{"formula": "Sn5Se6", "sg": "R-3m", "case": "(0001) in-plane biaxial strain of +2%", "xc": "rev-vdW-DF2", "volume [A^3/atom]": 27}
{"formula": "Hf2Pt2S6TeSe", "sg": "P1", "xc": "r2SCAN+D3(BJ)", "ρ [g/cm^3]": 7.298, "average distance from each atom to its closest neighbor [Å]": 2.446, "lattice parameter along the a axis [Å]": 6.654, "length of lattice vector b [Å]": 7.095, "c lattice constant [Å]": 7.095, "first-shell ⟨d⟩ at the Hf site [Å]": 2.545}
{"formula": "CaAl2Sb", "sg": "P4/mmm", "xc": "SevenNet-l3i5 (machine-learned potential)", "Voigt–Reuss–Hill shear modulus [GPa]": 16.92, "E_VRH [GPa]": 44.78, "elastic tensor component C11 [GPa]": 69.32, "elastic tensor component C12 [GPa]": 37.34, "elastic tensor component C13 [GPa]": 30.75, "elastic tensor component C33 [GPa]": 50.50}
{"formula": "SrCo2Ga5", "sg": "Immm", "xc": "PET-OMat-S (machine-learned potential)", "lowest zone-center optical phonon frequency (negative if imaginary) [cm^-1]": 22.52}
{"formula": "Zr2CrN", "sg": "P63/mmc", "xc": "DFT-HSE06", "remark": "not the ground state; doubtful: it includes the strain energy of another functional's geometry", "formation enthalpy [eV atom⁻¹]": -0.7}
{"formula": "Zr2WC2", "sg": "P4/mbm", "xc": "DFT-r2SCAN", "formation enthalpy [eV atom⁻¹]": -0.4}
{"formula": "tungsten diselenide", "sg": "P-6m2", "case": "shear strain of +1.8% between the [11-20] and [1-100] directions", "xc": "DFT-r2SCAN", "calculated bandgap energy [eV]": 1.2, "experiment": "unstrained WSe2 (phase not stated): band gap 1.2 eV (layer-type structure)"}
{"formula": "ordered Sn0.4Ge0.6Se", "sg": "Immm", "xc": "DFT-r2SCAN", "lattice parameter along the a axis [Å]": 4.072, "length of lattice vector b [Å]": 5.797, "c lattice constant [Å]": 20.52, "ρ [g/cm^3]": 5.830, "average distance from each atom to its closest neighbor [Å]": 2.840, "smallest first-neighbour distance of germanium [Å]": 2.815}
{"formula": "TaRh", "sg": "P4/nmm", "xc": "SCAN+rVV10", "formation enthalpy [eV atom⁻¹]": -0.5}
{"formula": "Li3MgO", "sg": "Pm-3m", "xc": "DFT-HSE06", "calculated bandgap energy [eV]": 0.0}
{"formula": "Zr2VS4Se2", "sg": "P3m1", "xc": "r2SCAN+D3(BJ)", "magnetization M [μB/atom]": 0.1}
{"formula": "MnFe2MgN", "sg": "P4/mmm", "case": "(001) in-plane biaxial strain of +2%", "xc": "WC", "magnetization M [μB/atom]": 0.9}
{"formula": "Pb2Cd2SnSe5", "sg": "P-1", "case": "P-1 order with 60% unlike pairs", "xc": "DFT-r2SCAN", "remark": "doubtful: it includes the strain energy of another functional's geometry", "formation enthalpy [eV atom⁻¹]": -0.6}
{"formula": "Pd2AgCu3", "sg": "Fddd", "xc": "DFT-PBEsol", "volume [A^3/atom]": 13}
{"formula": "Mg2Ge2P3As", "sg": "Pm", "case": "uniaxial [001] strain of -3%", "xc": "SevenNet-0 (machine-learned potential)", "total energy per atom referenced to zero strain [meV per atom]": 2.796, "σ (uniaxial, tension positive) [GPa]": -1.243}
{"formula": "YZn2Al", "sg": "P63/mmc", "case": "on the lattice of YPd2Al", "xc": "PET-MAD-S 1.6 (machine-learned potential)", "elastic tensor component C44 [GPa]": 48.61, "Poisson's ratio (Hill)": 0.276, "vL (polycrystal) [km/s]": 4.638, "vt (polycrystal) [km/s]": 2.581, "θD from elastic constants [K]": 322.1}
{"formula": "Nb8CuNi3In12", "sg": "R-3m", "xc": "PET-OMat-S (machine-learned potential)", "elastic tensor component C44 [GPa]": 71.83, "Poisson's ratio (Hill)": 0.284, "vL (polycrystal) [km/s]": 4.851, "vt (polycrystal) [km/s]": 2.666, "θD from elastic constants [K]": 333.1}
{"formula": "TiPt3Li2", "sg": "Cmmm", "case": "lattice fixed to that of TiPt3Au2", "xc": "BEEF-vdW", "electronic DOS in a window of about ±0.2 eV centered on the Fermi energy [states/eV per atom]": 0.496}
{"formula": "MnTiF6", "sg": "Fm-3m", "case": "-0.5% biaxial strain in the (111) plane", "xc": "DFT-r2SCAN", "remark": "doubtful", "average electron effective mass [mₑ]": 3.44}
{"formula": "Pb2SnZnS4", "sg": "Pm", "case": "at a pressure of 2 GPa", "xc": "DFT-PBEsol", "volume [A^3/atom]": 25}
{"formula": "CrV2NbN4", "sg": "R3m", "xc": "DFT (LDA)", "magnetization M [μB/atom]": 0.3}
{"formula": "YInCl6", "sg": "C2/c", "xc": "r2SCAN+rVV10", "calculated bandgap energy [eV]": 4.3}
{"formula": "C10H2I2O2S2", "sg": "P21/c", "case": "at a pressure of 6 GPa", "xc": "r2SCAN+D3(BJ)", "calculated bandgap energy [eV]": 0.5}
{"formula": "C6H9N3S2", "sg": "P21", "case": "(001) in-plane biaxial strain of +2.4%", "xc": "rVV10", "remark": "doubtful", "mh* (harmonic average over directions) [mₑ]": 5.958}